| Compound | Symmetry | System | Functional | Remark | ΔE_sub [eV] |
|---|---|---|---|---|---|
| 2H-WSe2 | P63/mmc | bromine substitutional on selenium, on 1 of 16 sublattice sites | PBE+D3(BJ) | - | 1.32 |
| PdCoIr2Si8 | Cmmm | platinum substitutional on iridium, on 1 of 4 sublattice sites | PET-OMat-S (machine-learned potential) | - | 0.08 |
| Bi2Sb4Te9 | P1 | bromine substitutional on tellurium (site 3 of 9), on 1 of 18 sublattice sites | LDA | doubtful: it includes the strain energy of another functional's geometry | -0.55 |
| IrCo3GeSi3 | R3 | gold substitutional on iridium, on 1 of 4 sublattice sites | MS2 | doubtful: it includes the strain energy of another functional's geometry | 2.53 |
| SiGeO4 | Cmmm | antimony substitutional on germanium, on 1 of 4 sublattice sites | PBEsol+D3 | doubtful: it includes the strain energy of another functional's geometry | 3.61 |
| MgO | Fm-3m | lithium substitutional on magnesium, on 1 of 16 sublattice sites | SevenNet-0 (machine-learned potential) | - | 2.50 |
| ZnHgSTe | Pmm2 | As substituting for Te, 1 in 8 | LDA | - | 0.76 |
| 4H-CdI2 | P63mc | tellurium substitutional on iodine (site 1 of 2), on 1 of 16 sublattice sites | MACE-MPA-0+D3(BJ) (machine-learned potential) | - | 1.62 |